## β-Pd₃Mg
r²SCAN results
D(E) averaged from about 0.2 eV below to about 0.2 eV above E_F: 0.861 states/eV per atom
average Fermi velocity: 3.346 10⁵ m/s
direction-averaged ω_p: 6.056 eV
(ρλ)_avg over directions: 8.374 10⁻¹⁶ Ω m²